First-principles data

* Ir5Pt6Cu4 in P-3m1: r²SCAN ρ 18.81 g/cm^3, decomposition energy ΔEd (compound minus competing phases) 24 meV/atom, E_coh 5.75 eV per atom, D(EF) 0.74 per eV per atom
* AuIn18Sb5S36 in Pm: HSEsol ρ 4.85 g/cm^3
* NiRuP6 in C2/m: r²SCAN ρ 4.63 g/cm^3, decomposition energy ΔEd (compound minus competing phases) 31 meV/atom, E_coh 4.37 eV per atom, D(EF) 0.07 per eV per atom
* Ca4GaGe in P4/mmm: r²SCAN ρ 2.64 g/cm^3, decomposition energy ΔEd (compound minus competing phases) 76 meV/atom, E_coh 3.00 eV per atom, D(EF) 0.45 per eV per atom
* MnTiTa13W13O77 in R3: r2SCAN+rVV10 ρ 6.32 g/cm^3, decomposition energy ΔEd (compound minus competing phases) 78 meV/atom, E_coh 6.80 eV per atom
* CaHfAs2 in R-3m: r²SCAN ρ 6.72 g/cm^3, decomposition energy ΔEd (compound minus competing phases) -138 meV/atom, E_coh 4.90 eV per atom, D(EF) 0.11 per eV per atom
* Ca2RuO6 in P42/mnm: r²SCAN ρ 3.74 g/cm^3, decomposition energy ΔEd (compound minus competing phases) 211 meV/atom, E_coh 4.82 eV per atom
* SrCo2GeN in Cmcm: r²SCAN ρ 6.61 g/cm^3, decomposition energy ΔEd (compound minus competing phases) 32 meV/atom, E_coh 4.38 eV per atom, D(EF) 0.37 per eV per atom
* Sc2Hf5Ti2N10 in Cmcm: r²SCAN ρ 9.56 g/cm^3, decomposition energy ΔEd (compound minus competing phases) 33 meV/atom, E_coh 7.09 eV per atom, D(EF) 0.27 per eV per atom
* Cu2CdGeTe2Se2 in C2: r2SCAN+rVV10 ρ 5.93 g/cm^3, decomposition energy ΔEd (compound minus competing phases) 21 meV/atom, E_coh 3.30 eV per atom
* PbSn2O6 in P42/mnm: r²SCAN ρ 7.83 g/cm^3, decomposition energy ΔEd (compound minus competing phases) 10 meV/atom, E_coh 4.45 eV per atom
* beta-caesium tin iodide: r2SCAN+rVV10 ρ 4.58 g/cm^3, decomposition energy ΔEd (compound minus competing phases) 20 meV/atom, E_coh 2.77 eV per atom
* YbNiH3 in Pm-3m: r²SCAN ρ 9.20 g/cm^3, decomposition energy ΔEd (compound minus competing phases) 13 meV/atom, E_coh 3.28 eV per atom, D(EF) 0.43 per eV per atom
* RbGaPo2 in I4/mcm: r²SCAN ρ 6.37 g/cm^3, decomposition energy ΔEd (compound minus competing phases) -37 meV/atom, E_coh 2.65 eV per atom
* CaScSb in P4/nmm: r2SCAN+rVV10 ρ 4.24 g/cm^3, E_coh 4.05 eV per atom, D(EF) 0.24 per eV per atom
* Ir9O in P21/m: r²SCAN ρ 20.56 g/cm^3, decomposition energy ΔEd (compound minus competing phases) 168 meV/atom, E_coh 6.67 eV per atom, D(EF) 0.87 per eV per atom